DFT results

[r²SCAN+rVV10] SrBiCuTe3 [P2_1/m]: occupied Te 5s band center relative to the valence band maximum = -11.24 eV, number of electrons in occupied 5p states per Te atom = 4.8, occupied Te 5p band center relative to the valence band maximum = -2.79 eV
[r²SCAN+rVV10] BaSi2As2 [P42mc]: occupied As 4p band center relative to the valence band maximum = -2.78 eV